First-principles data

According to PBEsol, Be2SnSiSbAs3 (P1) has an atomic volume of 21.7 Å³/atom.

According to r2SCAN, TaIrZn₂ (F4̄3m) has an atomic volume of 14.8 Å³/atom.

According to PET-OMAD-S (machine-learned potential), InGaAlTe₄ (I4̄) has an atomic volume of 32.6 Å³/atom.

According to PBEsol, NaLiCa₂In₂F₁₂ (P3) has an atomic volume of 11.2 Å³/atom.

At the r2SCAN level, Cr₂AgS₄ (C2/m) shows an atomic volume of 18.4 Å³/atom.

At the HSE06 level, Li₂BaSrSb₂ (P3̄m1) shows an atomic volume of 29.8 Å³/atom.

According to PBEsol, Ta₈PdPt (P1̄) has an atomic volume of 17.1 Å³/atom.

At the HSE12 level, TiNb5Ni9 (Cm) shows an atomic volume of 13.1 Å³/atom.